First-principles data

formula	system	theory	remark	result
a-InGaZnO4 (cooling rate 270 K/ps)	Ga atom (bonded to 5 O at 1.89 to 1.99 Å), sample 4, generated by quenching, no defect introduced	r2SCAN with semicore states	such values missed their lab check; a learned potential made the glass	gallium-71 quadrupolar coupling C_Q 15.7 MHz
neutral Be atom interacting with a neutral Tl atom in vacuum	lowest-energy state found, with respect to the isolated atoms	scalar-relativistic ωB97M-V	not checked against measurements	interaction potential at an internuclear distance of 0.45 Å 740.3 eV; interaction potential at an internuclear distance of 0.5 Å 549.9 eV; interaction potential at an internuclear distance of 0.6 Å 323.4 eV
amorphous InGaO_x (In/Ga = 1/2)	In atom (bonded to 5 O; 2.94 Å from the defect) at interstitial H (charge +1; as a hydroxyl; nearest metals Ga at 2.5 Å, Ga at 2.6 Å, In at 2.7 Å, Ga at 2.7 Å and In at 2.9 Å)	DFT-r2SCAN	such values missed their lab check, which had only other elements; a learned potential made the glass; includes a lasting rearrangement of the glass	¹¹⁵In C_Q -153 MHz; η_Q 0.33
SiO2 (amorphous, dried, strained exposed Si, 1.4 free OH/nm²)	reaction HfCl4 → HfCl3* + Cl* at a full inhibitor layer of butanethiol (bound by BuSH → C4H9S* + H*; 0.7 per nm²), 1.45 nm² supercell, gas pressure 10 Pa	transition-state theory on optB88-vdW//r2SCAN+rVV10	not checked against measurements; from a constrained structure, not a true saddle; one patch of a glass that a learned potential made; the product can fall back, so it assumes a further step that takes 1 s; the slab has a lower form; with estimated vibrations	log₁₀ of the net reaction rate per surface site (s⁻¹) at 150 °C, side reactions ignored -1.0; log₁₀ of the net reaction rate per surface site (s⁻¹) at 250 °C, side reactions ignored -3.2; log₁₀ of the net reaction rate per surface site (s⁻¹) at 350 °C, side reactions ignored -4.7